Calculations on a free-standing (001) film of 6 cation layers cut from monoclinic (P21/c) ZrO2 (2×1 cell, bare, doped with 1 Ba for Zr and 1 O vacancy per 54 Å² cell, dopants in the middle layers) with r2SCAN on r2SCAN+rVV10 geometries (remark: not checked against measurements; the doped film is only metastable) yield a dopant solution energy per Ba atom, rock-salt BaO consumed and monoclinic ZrO2 released of 1.456 eV per Ba and an absolute change in vacuum-level offset upon doping of 0.63 eV.